compound & system & theory & remark & log10 θeq of the intact molecule at 250 °C, neglecting reactions \\
\hline
methylated amorphous SiO2 (a model of SiOCH), with 2.8 Si-CH3 and 1.4 OH per nm² & NH3 adsorbed on a full inhibitor layer of acetic acid (bound by AcOH + OH* → C2H3O2* + H2O; 0.7 per nm²), 1.45 nm² cell, gas at 10 Pa & transition-state theory on HSE06-D3(BJ)//r²SCAN+rVV10 & r2SCAN+rVV10 missed its lab check on layers' densities and losses; one patch of a glass that a learned potential made; the slab may have a lower form & -10.0 \\